{"compound": "InSb3SeTe5", "space_group": "Pm", "system": "2D slab, 1-layer slab", "method": "PBE+D3(BJ)", "average distance from each atom to its closest neighbor [Å]": 2.943, "geometric thickness (center to center of the outermost atoms) [Å]": 7.215, "unit cell dimension a [Å]": 4.192, "b-axis length [Å]": 7.233}
{"compound": "Bi3SbTe6", "space_group": "P1", "system": "neutral Te vacancy (site 2 of 6), 30-atom supercell, referenced to the pure elements", "method": "PBE+D3(BJ)", "energy of formation [eV]": 1.9}
{"compound": "3R-Nb2CS2", "system": "2D slab, thickness of 2 layers", "method": "optB88-vdW", "mean density of states in a window of roughly ±0.2 eV centred on EF [states/eV per atom]": 0.331}
{"compound": "Sn3S5Se", "space_group": "P3m1", "system": "Te substituting for S (site 1 of 5), 1 in 20", "method": "PBE+D3(BJ)", "substitution energy [eV]": 0.9}
{"compound": "α-gallium telluride", "system": "2D slab, 1-layer slab", "method": "PBE+D4", "remark": "doubtful: it includes the strain energy of another functional's geometry", "energy of cleavage [J m⁻²]": 0.5}
{"compound": "ordered Ta0.5Nb0.5(010) slab", "space_group": "Cmmm", "system": "9.3 Å thick film", "method": "optB88-vdW", "vacuum work function [eV]": 5.0}
{"compound": "BiSb", "space_group": "R3m", "system": "(11-20) surface, 11.1 Å film", "method": "HSE06", "remark": "doubtful: the step to a band edge, which was taken from another method's bands, may not hold here", "E_vac − E_VBM [eV]": 4.4}
{"compound": "SnGe2Si9", "space_group": "P31m", "method": "r2SCAN", "bulk modulus B [GPa]": 86}
{"compound": "cubic Laves phase TaCo2", "system": "Zn at the Co position, 1/16 substitution", "method": "SCAN", "mean density of states in a window of roughly ±0.4 eV centred on EF [states/eV per atom]": 0.968, "spin polarisation in the vicinity of the Fermi level [%]": 12.76, "largest local magnetic moment (spin contribution) [μ_B]": 1.357}
{"compound": "alpha-titanium trichloride", "system": "2D slab, 1-layer slab", "method": "LDA", "vacuum work function [eV]": 5.3}
{"compound": "InBP2(11-20) slab", "space_group": "R3m", "system": "7.4 Å thick film", "method": "PBE", "CBM depth below vacuum [eV]": 4.4}
{"compound": "CeRuPO(100) slab", "space_group": "P4/nmm", "system": "4.0 Å thick film", "method": "PBE", "total magnetic moment per atom [μB/atom]": 0.2}